## Sc8Zr2Al3Si7 [No. 38]
GGA-PBE results
theoretical band gap: 0.00 eV

## Na2TeI6 [P-31m], temperature: 300
self-consistent phonons (a learned potential corrected by r2SCAN+rVV10, on DFT's structure as the potential relaxed it when warm) results
lowest static frequency in the superlattice at 300 K by SCPH in a potential corrected to r2SCAN: 16 cm⁻¹
static frequency of the softest mode that doubles the cell at 300 K by SCPH in a potential corrected to r2SCAN: 16 cm⁻¹
static frequency of the lowest optical mode at Γ at 300 K by SCPH in a potential corrected to r2SCAN: 20 cm⁻¹
anharmonicity σ at 300 K by SCPH in a potential corrected to r2SCAN: 0.29
volume at 300 K by SCPH in a potential corrected to r2SCAN: 40.53 Å³ per atom
vibrational free energy at 300 K by SCPH in a potential corrected to r2SCAN: -76.5 meV per atom

## Ti5Sn2S12 [P2/m]
GGA-PBEsol results
energy of formation: -1.13 eV/atom

## K3Rh8Sb8 [No. 139]
r2SCAN+rVV10 results
density: 6.53 g/cm³
energy above competing phases: 59 meV/atom
cohesive energy: 4.24 eV/atom
states at Fermi level: 0.23 per eV per atom